First-principles data

GaxFe1−xN (x = 0.75) [F-43m, #216], disordered solid solution
functional: DFT (r2SCAN)
net spin moment: 0.00 μB/atom

Zn0.75Ni0.25O [P63mc], random alloy
functional: DFT (r2SCAN)
net spin moment: 0.00 μB/atom

Gd0.625Bi0.375VO4 [I41/amd], random alloy
functional: DFT (r2SCAN)
net spin moment: 0.00 μB/atom

(TaxRu1−x)2O5 (x = 0.625) [C2/c, #15], disordered solid solution
functional: DFT (r2SCAN)
net spin moment: 0.00 μB/atom

(FexCr1−x)2O3 (x = 0.75) [R-3c, #167], disordered solid solution
functional: r2SCAN+U
net spin moment: 0.00 μB/atom
volume above Vegard's law: 0.0 %

NixMg1−xWO4 (x = 0.625) [P2/c, #13], disordered solid solution
functional: r2SCAN+U
net spin moment: 0.00 μB/atom

CuBxFe1−xS2 (x = 0.25) [I-42d, #122], disordered solid solution
functional: DFT (r2SCAN)
net spin moment: 0.00 μB/atom

MgxNi1−xS (x = 0.938) [Fm-3m, #225], disordered solid solution
functional: DFT (r2SCAN)
net spin moment: 0.00 μB/atom

ScxCr1−xN (x = 0.75) [Fm-3m, #225], disordered solid solution
functional: DFT (r2SCAN)
net spin moment: 0.00 μB/atom
volume above Vegard's law: 0.1 %

LuxGd1−xTaO4 (x = 0.625) [P2/c, #13], disordered solid solution
functional: DFT (r2SCAN)
net spin moment: 0.00 μB/atom

Ni0.25Mg1.75V2O7 [P21/c], random alloy
functional: r2SCAN+U
net spin moment: 0.00 μB/atom

Mg0.625Ni0.375S [Fm-3m], random alloy
functional: DFT (r2SCAN)
net spin moment: 0.00 μB/atom

Lu2Ru0.5Sn1.5O7 [Fd-3m, #227], disordered solid solution
functional: DFT (r2SCAN)
net spin moment: 0.00 μB/atom

NixCu1−xWO4 (x = 0.375) [P2/c, #13], disordered solid solution
functional: r2SCAN+U
net spin moment: 0.00 μB/atom